Calculated properties

Crystal & Case & Method & Remark & Result \\
\hline
thermal ALD of RuSi on Ru/Si-terminated CsCl-type RuSi(110) from Ru(Me-amd)2(CO)2, then SiH3CH3 & doses: 10 Pa for 2 s then 100 Pa for 10 s, with 5 s purges, Me-amd: N,N'-dimethylacetamidinate & a mean-field microkinetic model on r2SCAN+rVV10//rev-vdW-DF2 (worse than guessing on published processes) & this model missed its lab check; growth from the precursor alone may be false; the model has no sink for the precursor's carbon, so any that stays limits growth; saturation is unsure, as dense layers rebuild the surface; self-limited growth, off the film's composition, with solid Si3N4 favoured & net number of Ru atoms deposited per unit area per cycle at 400 °C 0.20 atoms/nm²; net number of Si atoms deposited per unit area per cycle at 400 °C 0.31 atoms/nm² \\
Ru deposition on an Ru(0001) substrate by thermal ALD with sequential exposures to Ru(1,3-C6H8)(CO)$_3$ and HCOOH & doses: 10 Pa for 2 s then 100 Pa for 10 s, with 5 s purges, chd: 1,3-cyclohexadiene & a mean-field microkinetic model on rev-vdW-DF2 (worse than guessing on published processes) & this model missed its lab check; the model has no sink for the precursor's carbon, so any that stays limits growth; by-products leave only because the model's crowding weakens their binding; unlimited, CVD-like growth from an endless supply of gas, with solid C favoured & net number of Ru atoms deposited per unit area per cycle at 300 °C 14000 atoms/nm² \\